Computed values

crystal  symmetry  case  theory  remark  result  expt.
rhombohedral SrZrPd2Bi2  R3m  uniaxial strain ∥ [1-100]: +1%, transverse dimensions constant  DFT (PBEsol)  -  total energy per atom referenced to zero strain 0.870 meV per atom; uniaxial stress (+ tensile, − compressive) 1.271 GPa  -
tetragonal Pb2CuWO6  I4/m  -  DFT (PBEsol)  -  cell parameter a 5.322 angstrom; unit cell dimension c 8.888 angstrom; ρ_calc 9.995 g cm⁻³; average distance from each atom to its closest neighbor 2.075 angstrom  -
trigonal PbHg2SSe2  P-3m1  -  PET-OMAD-S (machine-learned potential)  -  lowest zone-center optical phonon frequency (negative if imaginary) -94.98 cm^-1  -
Ruddlesden-Popper Sr2SnO4  I4/mmm  +1.2% biaxial strain in the (100) plane  DFT (PBE)  -  atomic volume 16.0 Å³ per atom  -
trigonal Sn2GeTe3  P-3m1  -  DFT (PBEsol)  doubtful: the gap is so narrow that the bands may be crossed or inverted  computed lowest direct bandgap 0.069 eV  -
Al2GeSiO7  Cm  -  revPBE  doubtful  directionally averaged hole effective mass (harmonic mean) 1.944 m_0  -
trigonal TaSiCSn  P3m1  -  optB86b-vdW  doubtful: it includes the strain energy of another functional's geometry  E_f 0.49 eV/atom  -
orthorhombic ordered Hf0.5Ti0.5O2  Pmmm  -0.75% [010] uniaxial strain  PBE0  -  computed band gap 4.16 eV  Hf0.5Ti0.5O2 (orthorhombic, Pbcn): optical gap = 3.42 eV (film, annealed, indirect allowed transition, XPS Hf:Ti 0.38:0.62, optical absorption)